Calculated properties

formula  space group  method  remark  result
Ta2BeNb3  R-3m  r2SCAN+rVV10  doubtful: it includes the strain energy of another functional's geometry  ΔHf 0.2 eV atom⁻¹
AuCsS  Cmcm  DFT (PBEsol)  without LO-TO splitting  highest optical phonon frequency at Γ 329 cm-1
AlInB2Sb2P2  Pmm2  HSE06 hybrid DFT  doubtful: the cell and its end members may not have kept one structure  enthalpy of mixing ΔH_mix from the Pmm2 end members InAlB2P4 and InAlB2Sb4 66.60 meV per atom
ScAuO2  R-3m  BEEF-vdW  -  calculated Eg 1.8 eV